Simulation summary

RhVO4 (Cmcm), share: 20 | HSE06 with 20% exact exchange | HSE06 gap at a Fock exchange fraction of 20%: 1.76 eV